When one CO molecule in amorphous-phase SiO2 (at one cell's bottleneck, in a ring of 7 Si and 7 O atoms, centred 2.09 Å from the nearest atom of the undisturbed glass, closest contact C to O 2.57 Å, at the transition state) is calculated with r2SCAN+rVV10 (remark: a learned potential made the glass), the net molecular charge (Bader) is -0.02 e, the bond distance within the molecule is 1.140 angstrom, the maximum atomic displacement of the glass is 0.58 angstrom and the glass deformation energy E_def is 0.36 eV.
When one H2 molecule in Si27C18O45H54 model of organosilicate glass (SiCOH) with a methyl-to-silicon ratio of 2:3 (at one cell's bottleneck, centred 1.58 Å from the nearest atom of the undisturbed glass, closest contact H to H 2.11 Å, at the transition state) is calculated with r2SCAN+rVV10 (remark: the glass is a bond-switching model), the net molecular charge (Bader) is 0.00 e, the bond distance within the molecule is 0.744 angstrom, the maximum atomic displacement of the glass is 0.99 angstrom and the glass deformation energy E_def is 0.07 eV.
When one HF molecule in borophosphosilicate glass (Si28B6P4O75, B:P:Si = 3:2:14) (at one cell's lowest site, centred 2.58 Å from the nearest atom of the undisturbed glass, closest contact H to O 1.56 Å, at rest) is calculated with r2SCAN+rVV10 (remark: the glass is a bond-switching model; for the intact gas, which may also react with the glass), the net molecular charge (Bader) is -0.06 e, the bond distance within the molecule is 0.973 angstrom, the maximum atomic displacement of the glass is 0.14 angstrom and the glass deformation energy E_def is 0.07 eV.
We ran r2SCAN+rVV10 on one H2O molecule in organosilicate glass (SiCOH) with CH3/Si = 1 (Si22C22O33H66 model) (at one cell's bottleneck, centred 1.41 Å from the nearest atom of the undisturbed glass, closest contact H to O 2.10 Å, at the transition state) (remark: the glass is a bond-switching model) and found that its net molecular charge (Bader) is 0.00 e, its largest bond distance within the molecule is 0.971 angstrom, its maximum atomic displacement of the glass is 1.38 angstrom and its glass deformation energy E_def is 0.38 eV.
When one H2 molecule in amorphous SiO2 network averaging 1/6 OH group per Si atom (model stoichiometry Si36O75H6) (at one cell's bottleneck, in a ring of 9 Si and 9 O atoms, centred 1.98 Å from the nearest atom of the undisturbed glass, closest contact H to H 2.04 Å, at the transition state) is calculated with r2SCAN+rVV10 (remark: the glass is a bond-switching model), the net molecular charge (Bader) is 0.01 e, the bond distance within the molecule is 0.737 angstrom, the maximum atomic displacement of the glass is 0.25 angstrom and the glass deformation energy E_def is 0.12 eV.
We ran r2SCAN+rVV10 on one Cl2 molecule in organosilicate glass (SiCOH) with 25% of its bridges as Si-CH2-Si (Si32C16O48H32 model) (at one cell's bottleneck, in a ring of 8 Si, 1 C and 7 O atoms, centred 1.9 Å from the nearest atom of the undisturbed glass, closest contact Cl to H 2.37 Å, at the transition state) (remark: the glass is a bond-switching model; for the intact gas, which may also react with the glass; one of the path's saddles is unconfirmed, so the barrier may be too low) and found that its net molecular charge (Bader) is -0.07 e, its bond distance within the molecule is 1.949 angstrom, its maximum atomic displacement of the glass is 0.98 angstrom and its glass deformation energy E_def is 2.23 eV.
When one CO2 molecule in hydrogenated amorphous carbon (a-C:H) with 36% H (modelled as C96H54) (at one cell's lowest site, centred 2.8 Å from the nearest atom of the undisturbed glass, closest contact O to H 2.45 Å, at rest) is calculated with r2SCAN+rVV10 (remark: the glass is a bond-switching model; for the intact gas, which may also react with the glass), the net molecular charge (Bader) is -0.04 e, the largest bond distance within the molecule is 1.170 angstrom, the maximum atomic displacement of the glass is 0.14 angstrom and the glass deformation energy E_def is 0.01 eV.